{"formula": "HfZrNi4Cu6", "sg": "Immm", "xc": "DFT-r2SCAN", "ΔEf [eV/atom]": -0.2}
{"formula": "Ir4Ga4AlB", "sg": "C2/m", "xc": "DFT-r2SCAN", "ΔEf [eV/atom]": -0.4}
{"formula": "Sc2HfZrTi4Sb4", "sg": "Amm2", "xc": "DFT-PBEsol", "ΔEf [eV/atom]": -0.7}
{"formula": "ZrV2C2", "sg": "Immm", "xc": "SevenNet-l3i5 (machine-learned potential)", "ΔEf [eV/atom]": -0.6}
{"formula": "Cs2Au2Se3S", "sg": "Amm2", "xc": "optB88-vdW", "remark": "doubtful: it includes the strain energy of another functional's geometry", "ΔEf [eV/atom]": -0.7}
{"formula": "TlTaF6", "sg": "Fm-3m", "xc": "DFT-r2SCAN", "ΔEf [eV/atom]": -3.2}
{"formula": "Sc4MoWN8", "sg": "F222", "xc": "optB88-vdW", "remark": "doubtful: it includes the strain energy of another functional's geometry", "ΔEf [eV/atom]": -1.3}
{"formula": "Mg2Al2S2Se3", "sg": "P-3m1", "xc": "rVV10", "ΔEf [eV/atom]": -1.2}